Calculated properties

[r2SCAN molecular dynamics] hydroxylated monoclinic HfO2(-111), with 2.3 terminal OH, 2.3 bridging OH and 2.3 H2O per nm², recoil ejection of Hf from the surface, kick along the outward normal to the Hf atom, which has 6 Hf-O bonds to the surface and lies 2.31 Å below the highest atom, 1.31 nm² cell at 0 K, one trajectory after a recoil of 20.85 eV, the departing fragment being the kicked atoms with any ligands that hung on them, less any that have broken away (remark: may be off, as the trajectory didn't conserve energy well): force opposing the fragment's departure at 122.8 fs = 1.74 eV/Å, force opposing the fragment's departure at 155.8 fs = 0.76 eV/Å, force opposing the fragment's departure at 194.89 fs = 2.86 eV/Å, force opposing the fragment's departure at 249.37 fs = 0.55 eV/Å, force opposing the fragment's departure at 298.88 fs = -0.18 eV/Å, force opposing the fragment's departure at 346.42 fs = 0.64 eV/Å
[r2SCAN molecular dynamics] (-111) facet of monoclinic ZrO2, bare before replacement of O by 2 F at 10.5 nm⁻², recoil ejection of ZrF from the surface, 19.78 eV recoil along the outward surface normal applied to ZrF as a unit, bridging ligands included, 3 Zr-O, 4 Zr-F and 1 F-Zr surface bonds, Zr 4.33 Å beneath the topmost atom, 1.33 nm² supercell, T = 0 K, single MD trajectory, fragment taken as the kicked atoms with any ligands carried along, less any that detached (remark: may be off, as the trajectory didn't conserve energy well): force opposing the fragment's departure at 9.06 fs = 7.44 eV/Å, force opposing the fragment's departure at 19.05 fs = 6.94 eV/Å, force opposing the fragment's departure at 30.03 fs = 4.84 eV/Å, force opposing the fragment's departure at 41.61 fs = 3.07 eV/Å, force opposing the fragment's departure at 54.76 fs = 1.55 eV/Å, force opposing the fragment's departure at 68.85 fs = 1.47 eV/Å
[r2SCAN molecular dynamics] H-passivated Si(100)-2×1 (one H on every dimer atom) after H-to-I exchange at an areal density of 5.1 nm⁻², recoil ejection of SiI from the surface, kick along the outward normal to the group SiI as a whole, which has 3 Si-Si bonds to the surface and whose Si lies 2.35 Å below the highest atom, 1.18 nm² cell at 0 K, one trajectory after a recoil of 28.13 eV, the departing fragment being the kicked atoms with any ligands that hung on them, less any that have broken away: force opposing the fragment's departure at 66.31 fs = 1.15 eV/Å, force opposing the fragment's departure at 76.52 fs = 0.83 eV/Å, force opposing the fragment's departure at 127.59 fs = -0.05 eV/Å, force opposing the fragment's departure at 142.76 fs = 0.15 eV/Å
[r2SCAN molecular dynamics] fluorinated α-Al2O3(0001), with 15.3 bridging F per nm², then modified (O replaced by 2 F: 4.4 per nm²), recoil ejection of AlF from the surface, kick along the outward normal to the group AlF as a whole with ligands that it shared with its neighbours, which has 5 Al-F and 1 F-Al bonds to the surface and whose Al lies 1.17 Å below the highest atom, 1.37 nm² cell at 0 K, one trajectory after a recoil of 10.09 eV, the departing fragment being the kicked atoms with any ligands that hung on them, less any that have broken away: force opposing the fragment's departure at 8.42 fs = 5.96 eV/Å, force opposing the fragment's departure at 18.11 fs = 3.94 eV/Å, force opposing the fragment's departure at 28.96 fs = 3.47 eV/Å, force opposing the fragment's departure at 44.21 fs = 2.17 eV/Å, force opposing the fragment's departure at 62.19 fs = 0.95 eV/Å, force opposing the fragment's departure at 80.76 fs = 1.62 eV/Å
[r2SCAN molecular dynamics] AlN(0001) terminated by NH2 on 75 % and NH3 on 25 % of the top-layer Al atoms, recoil ejection of Al(NH3) from the surface, simulated at 0 K in a 1.00 nm² cell, one trajectory: Al(NH3) (3 Al-N bonds to the surface, Al 2.54 Å below the highest atom) kicked as a whole along the outward normal with 23.66 eV, the departing fragment being the kicked atoms plus any ligands held on them, less any that have broken away: force opposing the fragment's departure at 5.31 fs = 5.44 eV/Å, force opposing the fragment's departure at 10.67 fs = 6.89 eV/Å, force opposing the fragment's departure at 15.98 fs = 6.21 eV/Å, force opposing the fragment's departure at 22.75 fs = 4.96 eV/Å, force opposing the fragment's departure at 30.12 fs = 2.13 eV/Å, force opposing the fragment's departure at 37.37 fs = 1.77 eV/Å
[r2SCAN molecular dynamics] rearranged form of bare β-Si3N4(0001), recoil ejection of Si from the surface, kick 50° from the outward normal at a random open azimuth to the Si atom, which has 3 Si-N bonds to the surface and lies 0.66 Å below the highest atom, 1.50 nm² cell at 0 K, one trajectory after a recoil of 22.33 eV, the departing fragment being the kicked atoms with any ligands that hung on them, less any that have broken away: force opposing the fragment's departure at 6.87 fs = -0.80 eV/Å, force opposing the fragment's departure at 13.76 fs = -0.09 eV/Å, force opposing the fragment's departure at 19.99 fs = 2.55 eV/Å, force opposing the fragment's departure at 26.7 fs = 4.04 eV/Å, force opposing the fragment's departure at 34.34 fs = 4.84 eV/Å, force opposing the fragment's departure at 45.14 fs = 4.84 eV/Å
[r2SCAN molecular dynamics] aluminum (111) (clean starting surface, added fluorine coverage 10.9 nm⁻²), recoil ejection of AlF from the surface, simulated at 0 K in a 0.83 nm² cell, one trajectory: AlF (4 Al-F bonds to the surface, Al 1.55 Å below the highest atom) kicked as a whole along the outward normal with 8.323 eV, the departing fragment being the kicked atoms plus any ligands held on them, less any that have broken away: force opposing the fragment's departure at 9.01 fs = 5.73 eV/Å, force opposing the fragment's departure at 21.26 fs = 5.45 eV/Å, force opposing the fragment's departure at 36.84 fs = 1.98 eV/Å, force opposing the fragment's departure at 59.1 fs = 0.79 eV/Å, force opposing the fragment's departure at 86.66 fs = 0.93 eV/Å, force opposing the fragment's departure at 119.35 fs = -0.08 eV/Å
[r2SCAN molecular dynamics] α-quartz SiO2(0001) with 9.7 geminal silanols per nm², then modified (OH replaced by F: 6.3 per nm²), recoil ejection of SiF2 from the surface, kick along the outward normal to the group SiF2 as a whole, which has 2 Si-O bonds to the surface and whose Si lies 1.28 Å below the highest atom, 1.44 nm² cell at 0 K, one trajectory after a recoil of 17.77 eV, the departing fragment being the kicked atoms with any ligands that hung on them, less any that have broken away (remark: may be off, as the trajectory didn't conserve energy well): force opposing the fragment's departure at 278.23 fs = 0.60 eV/Å, force opposing the fragment's departure at 344.23 fs = 0.76 eV/Å